First-principles data

formula  space group  case  method  remark  pairwise interaction energy ΔE_int (positive = repulsive) [eV]
V7PbAl4C4  Cm  distant pair  GGA-PBEsol  doubtful  -0.535
K8BC7  P1  middle pair  HSE12  doubtful: it includes the strain energy of another functional's geometry  -0.003
Pd3Nb6S16Br2  P1  middle pair  r²SCAN+D3(BJ)  doubtful: the reference from which the result counts may be unsound  -0.216
Ru4BeSn7  Cm  near configuration  r²SCAN  doubtful  -0.357
LuCd8S9  Cm  middle pair  MS1  doubtful: it includes the strain energy of another functional's geometry  0.341
Y3Ta6ON11  Amm2  near configuration  r²SCAN+rVV10+SOC  doubtful: it includes the strain energy of another functional's geometry  0.054
AlSi6CGe6  P1  close pair  GFN1-xTB (tight binding)  -  -0.104
Nb12Al13Co  P2/m  distant pair  MACE-MPA-0 (machine-learned potential)  doubtful: the cell, or its vacuum, may be too small for this result  0.025
Cd4Zn3SeS6  C2  near configuration  HISS  doubtful: it includes the strain energy of another functional's geometry  -0.015
In4Al7GeP12  P1  distant pair  SOGGA  doubtful: it includes the strain energy of another functional's geometry  -0.190
Ba2ZnSi2SO6  P1  middle pair  SG4  doubtful: it includes the strain energy of another functional's geometry  -0.052
Ti4RuIr7Al4  Amm2  middle impurity pair  SOGGA  doubtful: it includes the strain energy of another functional's geometry  -0.051